Computed values

Compound  Space group  observed  Theory  Result
Ca15CdIn31AlO64  R3m  -  r2SCAN  density 5.58 g/cm3; formation energy ΔEcp relative to the most competing phases 26 meV atom⁻¹; cohesive energy of the solid 4.83 eV atom⁻¹
Zr2GeSiSbTe  Pmm2  -  r2SCAN  density 6.99 g/cm3; formation energy ΔEcp relative to the most competing phases 42 meV atom⁻¹; cohesive energy of the solid 4.86 eV atom⁻¹; electronic density of states at the Fermi level N(EF) 0.27 per eV per atom
trigonal Sn₂HgCaN₂  P3̄m1, No. 164  -  r2SCAN+rVV10  density 7.12 g/cm3; cohesive energy of the solid 3.62 eV atom⁻¹
hexagonal V₁₇ScB₃₆  P6/mmm, No. 191  -  r2SCAN  density 5.09 g/cm3; cohesive energy of the solid 6.43 eV atom⁻¹; electronic density of states at the Fermi level N(EF) 0.369 per eV per atom
Na7Pr16CuGeRu7O48  P-1  -  r2SCAN  density 6.48 g/cm3; formation energy ΔEcp relative to the most competing phases 24 meV atom⁻¹
Sc8Al5N4  P63/m  -  r2SCAN  density 3.41 g/cm3; cohesive energy of the solid 5.26 eV atom⁻¹; electronic density of states at the Fermi level N(EF) 0.408 per eV per atom
Ag2AlF5  Immm  -  r2SCAN+rVV10  density 5.54 g/cm3; formation energy ΔEcp relative to the most competing phases -5 meV atom⁻¹; cohesive energy of the solid 4.38 eV atom⁻¹
Co3Ir2Zn2Ga4  P-3m1  -  PBEsol  density 11.00 g/cm3; formation energy ΔEcp relative to the most competing phases 85 meV atom⁻¹; electronic density of states at the Fermi level N(EF) 0.63 per eV per atom
BiPO4  I41/a  BiPO4 (P21/m): density 6.323 g/cm³  r2SCAN  density 7.16 g/cm3; cohesive energy of the solid 4.88 eV atom⁻¹
Pt8Be  I4/mmm  -  r2SCAN  density 19.75 g/cm3; cohesive energy of the solid 5.61 eV atom⁻¹; electronic density of states at the Fermi level N(EF) 0.796 per eV per atom
wurtzite MgS  P63mc  MgS (Fm-3m): density 2.68 g/cm³ (pycnometry), cohesive energy 185 kcal/mol (298 K)  r2SCAN+rVV10  density 2.08 g/cm3; cohesive energy of the solid 4.10 eV atom⁻¹
monoclinic SnLa₃CsTe₃  P2/m, No. 10  -  r2SCAN+rVV10  density 5.64 g/cm3; formation energy ΔEcp relative to the most competing phases 21 meV atom⁻¹; cohesive energy of the solid 4.63 eV atom⁻¹; electronic density of states at the Fermi level N(EF) 0.12 per eV per atom
orthorhombic Zn₂PbO₄  Cmmm, No. 65  -  r2SCAN  density 7.60 g/cm3; formation energy ΔEcp relative to the most competing phases 25 meV atom⁻¹; cohesive energy of the solid 3.77 eV atom⁻¹
rhombohedral Cu₂Ti₂P₃  R3̄m, No. 166  -  r2SCAN  density 5.12 g/cm3; formation energy ΔEcp relative to the most competing phases 42 meV atom⁻¹; cohesive energy of the solid 4.67 eV atom⁻¹; electronic density of states at the Fermi level N(EF) 0.42 per eV per atom
rhombohedral Co₃TeO₈  R3̄m, No. 166  -  r2SCAN+rVV10  density 5.69 g/cm3; formation energy ΔEcp relative to the most competing phases 93 meV atom⁻¹; cohesive energy of the solid 4.50 eV atom⁻¹; electronic density of states at the Fermi level N(EF) 0.06 per eV per atom
monoclinic In₅As₃P₂  C2, No. 5  -  r2SCAN  density 5.23 g/cm3; formation energy ΔEcp relative to the most competing phases 3 meV atom⁻¹; cohesive energy of the solid 3.12 eV atom⁻¹
hexagonal Hf₃Sc₂B₂C₄  P6₃/mmc, No. 194  -  r2SCAN  density 8.80 g/cm3; formation energy ΔEcp relative to the most competing phases 40 meV atom⁻¹; cohesive energy of the solid 7.28 eV atom⁻¹; electronic density of states at the Fermi level N(EF) 0.23 per eV per atom
tetragonal Cu₅Pt₂₇  P4/mmm, No. 123  -  r2SCAN  density 19.64 g/cm3; formation energy ΔEcp relative to the most competing phases -1 meV atom⁻¹; cohesive energy of the solid 5.50 eV atom⁻¹; electronic density of states at the Fermi level N(EF) 1.06 per eV per atom
cubic Ti₃La₂O₉  I23, No. 197  -  r2SCAN  density 5.03 g/cm3; formation energy ΔEcp relative to the most competing phases 103 meV atom⁻¹; cohesive energy of the solid 6.87 eV atom⁻¹
211 MAX phase AlTi₂C  -  density 4.1 g/cm³ (211 MAX phase)  r2SCAN  density 4.04 g/cm3; formation energy ΔEcp relative to the most competing phases -13 meV atom⁻¹; cohesive energy of the solid 5.93 eV atom⁻¹; electronic density of states at the Fermi level N(EF) 0.31 per eV per atom
Chevrel-phase Mo₆CeSe₈  -  -  r2SCAN  density 7.07 g/cm3; formation energy ΔEcp relative to the most competing phases -18 meV atom⁻¹; cohesive energy of the solid 4.74 eV atom⁻¹; electronic density of states at the Fermi level N(EF) 0.52 per eV per atom
hexagonal La₃K₂Ge₃  P6₃/mcm, No. 193  -  r2SCAN+rVV10  density 4.80 g/cm3; formation energy ΔEcp relative to the most competing phases 196 meV atom⁻¹; cohesive energy of the solid 3.86 eV atom⁻¹; electronic density of states at the Fermi level N(EF) 0.52 per eV per atom
rhombohedral Zr₄YK₆Se₁₀  R3̄m, No. 166  -  r2SCAN+rVV10  density 4.29 g/cm3; formation energy ΔEcp relative to the most competing phases 70 meV atom⁻¹; cohesive energy of the solid 4.47 eV atom⁻¹; electronic density of states at the Fermi level N(EF) 0.43 per eV per atom
cubic Os₇Zr₄Ge₆  Im3̄m, No. 229  -  r2SCAN  density 13.01 g/cm3; formation energy ΔEcp relative to the most competing phases -14 meV atom⁻¹; cohesive energy of the solid 6.58 eV atom⁻¹; electronic density of states at the Fermi level N(EF) 0.05 per eV per atom